Y2MnGa8 [Cmmm], La substituting for Y, 1 in 6 by DFT (r2SCAN) -> mean density of states in a window of roughly ±0.4 eV centred on E_F 0.407 states/eV per atom, spin polarization near E_F -16.89 %, cell spin magnetic moment 7.877 μ_B, largest on-site spin moment 3.155 μ_B
Sc4Zn3Si [#166] by DFT-PBEsol -> mean density of states in a window of roughly ±0.4 eV centred on E_F 0.663 states/eV per atom
plutonium ditelluride [#129], (101) face, 7.8 Å film by DFT-PBEsol -> mean distance to the closest neighbouring atom 3.104 angstrom, slab thickness d between the centres of the outermost atoms 6.716 angstrom, shortest interatomic distance d_min 3.075 angstrom
Ca3Y3AsP2S3 [Cm] by DFT-PBEsol -> bulk elastic modulus 69 GPa
distrontium cuprate [#71], Se on the O site (Se_O) (next to 2 Cu), 1 in 15 by DFT (r2SCAN) -> mean density of states in a window of roughly ±0.4 eV centred on E_F 0.132 states/eV per atom
Ta3Nb5C4 [#156], W on the Ta site (W_Ta) (site 1 of 3), 1 in 12 by DFT-PBEsol -> mean density of states in a window of roughly ±0.4 eV centred on E_F 0.414 states/eV per atom
RuRh3Al4 [Pmmm], neutral Ru vacancy, 32-atom cell by PBEsol+DMFT -> largest long-lived d-shell local moment in the paramagnetic state 0.062 μ_B, instantaneous d-shell moment (maximum over sites) 1.364 μ_B
Li2RaGeSe4 [#121] by MS0 (remark: doubtful: it includes the strain energy of another functional's geometry) -> E_f -1.24 eV/atom
YScGa [#129], (100) face, 10.6 Å film by r2SCAN+D3(BJ)+SOC (remark: doubtful: it includes the strain energy of another functional's geometry) -> surface formation energy 1.47 J m⁻²
HfPd5In4 [#123] by DFT-PBEsol -> mean density of states in a window of roughly ±0.4 eV centred on E_F 0.385 states/eV per atom
W2SeTe3 [#8], sheet, 4 layers by HSEsol (remark: doubtful) -> electron affinity χ 3.46 eV
Y3Fe2B2N3 [#139], (100) face, 5.1 Å film by vdW-DF2 -> mean density of states in a window of roughly ±0.2 eV centred on E_F 0.585 states/eV per atom, spin polarization near E_F -6.28 %, largest on-site spin moment 1.876 μ_B
Cd4Zn2STe5 [#8], Sb on the Te site (Sb_Te) (site 1 of 5), 1 in 15 by PET-OMAD-S+D3(BJ) (machine-learned potential) -> substitution energy 1.39 eV
CuAuSn [#216], (110) face, 6.4 Å film by DFT-PBEsol -> surface formation energy 0.91 J m⁻²
Pd6Sb2P [#189] by DFT-PBEsol (remark: without LO-TO splitting) -> maximum zone-center phonon frequency (no LO-TO splitting) 297 cm⁻¹
Ni2InSnBi2 [P42/mcm] by DFT (LDA) (remark: doubtful: it includes the strain energy of another functional's geometry) -> excess enthalpy over a mechanical mixture of P42/mcm Ni2InSn3 and P42/mcm Ni2InBi3 23.61 meV/atom
V3Cu [Cmmm], (010) surface, 7.8 Å film by r2SCAN+D3(BJ) -> mean density of states in a window of roughly ±0.2 eV centred on E_F 1.007 states/eV per atom
LaPdAuSn2 [#129] by HSE12 -> mean density of states in a window of roughly ±0.2 eV centred on E_F 0.305 states/eV per atom
La2LuScO6 [P-6m2], (11-20) surface, 5.6 Å film by DFT-PBEsol -> valence band maximum below the vacuum level 4.30 eV
Ge2STe [P21/m], (010) surface, 8.0 Å film by hybrid DFT (HSE06) -> mean distance to the closest neighbouring atom 2.485 angstrom, slab thickness d between the centres of the outermost atoms 6.297 angstrom, shortest interatomic distance d_min 2.313 angstrom
SrAlGa5 [#99] by DFT (r2SCAN) (remark: doubtful: the cell and its end members may not have kept one structure) -> excess enthalpy over a mechanical mixture of P4/mmm SrGa6 and P4/mmm SrAl6 0.311 meV/atom
Ag2HgSnS3Te [#8], (010) face, 4.1 Å film by hybrid DFT (HSE06) -> surface formation energy 0.32 J m⁻²
Al5Ga3P4As4 [#8] by hybrid DFT (HSE06) -> calculated band gap 1.09 eV
Sr3Al2Ge2 [Immm], (010) surface, 12.0 Å film by PET-OMat-S (machine-learned potential) -> surface formation energy 0.66 J m⁻²
rubidium hexaiodopalladate [#87] by DFT (r2SCAN) -> length of lattice vector a 7.787 angstrom, lattice constant c 11.91 angstrom
CaLaNi4In2 [#25], neutral antisite La on the In sublattice (La_In) (site 1 of 2), 32-atom cell by HSE12 -> mean density of states in a window of roughly ±0.4 eV centred on E_F 0.442 states/eV per atom
Ba2LaFeO6 [Fm-3m], K substituting for Ba, 1 in 8 by DFT (r2SCAN) (remark: not the ground state) -> cell spin magnetic moment 13 μ_B, largest on-site spin moment 2.524 μ_B
Ti6Cr2C3N5 [#1], neutral Ti vacancy (V_Ti) (site 1 of 6), 32-atom cell, from the pure elements by r2SCAN+rVV10 (remark: doubtful: it includes the strain energy of another functional's geometry) -> ΔE_f 5.82 eV
L10 NbIr, Sb on the Nb site (Sb_Nb), 1 in 16 by DFT (r2SCAN) -> mean density of states in a window of roughly ±0.4 eV centred on E_F 0.734 states/eV per atom
KGdS2 [R-3m], (11-20) surface, 4.0 Å film by PBEsol+SOC -> electron affinity χ 3.08 eV
Cs3H2F [#164], neutral F vacancy (V_F), 24-atom cell, from the pure elements by hybrid DFT (HSE06) (remark: doubtful: it includes the strain energy of another functional's geometry) -> ΔE_f 6.02 eV
RhPd4Ni4, (100) film, about 8 Å thick (on the ordered crystal's own axes) by hybrid DFT (HSE06) -> mean density of states in a window of roughly ±0.2 eV centred on E_F 0.230 states/eV per atom, spin polarization near E_F -4.83 %, largest on-site spin moment 1.359 μ_B